Ba2TaO4 (space group I4/mmm, tetragonal) | DFT (r2SCAN) | ΔR between polarizations at 633 nm 13 points | ⟨ε2^inter⟩ (λ = 800–2500 nm) 3.0 | average C_abs/V of a small sphere in water (λ = 700–1350 nm) 38.46 μm² per μm³ | average C_abs/V of a small sphere in water (λ = 400–700 nm) 5.0 μm² per μm³
NbMnPd6 (space group P4/mmm, tetragonal) | DFT (r2SCAN) | computed band gap 0.00 eV